Calculated properties

Q: What does r2SCAN give for a (20-1)-oriented Pd4Ca4Si3 surface (No. 15) (top layer Ca, then Ca and Pd)?
A: The work function is 2.70 eV.

Q: What does r2SCAN with HSE06 band edges give for a vacancy on the Sr sublattice in SnSr6O8 (No. 225)?
A: The transition level above valence band (+2/+1) is 0.53 eV, the transition level below conduction band (+2/+1) is 3.44 eV, the transition level above valence band (-1/-2) is 1.66 eV and the transition level below conduction band (-1/-2) is 2.31 eV.

Q: What does r2SCAN give for a (110)-oriented ordered Mg0.25Zn0.75S surface (No. 121) (top layer Zn2S2, then MgZnS2 and, on the other side, top layer MgZnS2, then Zn2S2)?
A: The mean surface energy is 0.58 J/m² and the mean tensile surface stress averaged over directions is 0.2 N/m.

Q: What does r2SCAN give for a (100)-oriented xenotime-type ScAsO4 surface (top layer O, then ScAsO2)?
A: The filled surface states above valence top is 0.36 eV and the tensile surface stress averaged over directions is 2.1 N/m.